We ran r²SCAN with the gap of HSE06, with independent particles on BiPb₂NaO₆ in R3, no. 146 (gap: HSE06, wavelength: 1899, pitch: 855, height: 948) and found that its 1899 nm refractive index (RI) of the film is 2.48 and its film k at 1899 nm is 0.00.